DFT-r2SCAN gives YNiZnSi$_2$ (I-4m2, #119) a nearest neighbours (Si–Si) of 2.36 Å, a nearest neighbours (Ni–Si) of 2.38 Å, a nearest neighbours (Zn–Si) of 2.38 Å and a nearest neighbours (Y–Si) of 3.03 Å.
r2SCAN+U gives CaU$_3$Ti$_8$O$_{24}$ (P-1, #2) a formation energy of -3.41 eV/atom.
GW (G0W0@r2SCAN) predicts that SrZrGe$_2$O$_7$ (C2, #5) has a computed least direct gap of 6.63 eV, a quasiparticle weight at valence top of 0.78, a quasiparticle weight at conduction bottom of 0.84, a computed band gap with spin-orbit coupling of 6.63 eV and a computed least direct gap with spin-orbit coupling of 6.63 eV.
DFT-r2SCAN predicts that MgHf$_2$Zn$_6$ (P6/mmm, #191) has an absorption of a small sphere in water (400 to 700 nm) of 16 μm²/μm³ and an absorption of a small sphere in water (700 to 1350 nm) of 4.8 μm²/μm³.
r2SCAN+rVV10 gives MnZr$_6$Cl$_{15}$ (Im-3m, #229) a magnetisation of 0.044 T and a spin polarisation at Fermi level of -100 %.
DFT-r2SCAN predicts that La$_2$Fe$_2$In (Immm, #71) has a plasma frequency of 1.76 eV, a rms Fermi velocity of 1.94 ×10⁵ m/s, a resistivity times mean free path of 33.1 ×10⁻¹⁶ Ω m², a lowest plasma frequency of 1.55 eV, a highest plasma frequency of 1.88 eV and a resistivity times mean free path along best axis of 29.4 ×10⁻¹⁶ Ω m².
DFT-r2SCAN predicts that HfTiSn (P6$_3$/mmc, #194) has a states at Fermi level with spin-orbit coupling of 0.20 per eV per atom.
DFT-r2SCAN predicts that Li$_2$MgSnS$_4$ (I-4, #82) has a mean Bader basin volume (Li) of 3.7 Å³, a mean Bader basin volume (Mg) of 6.4 Å³, a mean Bader basin volume (Sn) of 18.5 Å³ and a mean Bader basin volume (S) of 36.5 Å³.